Within DFT (PBEsol), V_Ge^× (next to 4 Sn) in ordered Sn0.375Ge0.625 (P-4m2) (32-atom cell, Sn-rich growth conditions) is found to have a formation energy E_f of 1.41 eV.
Within DFT (r2SCAN), the (11-20) ordered CdSe0.75Te0.25 surface (R3m) (thickness t = 6.6 Å) is found to have a surface energy of 0.34 J m-2.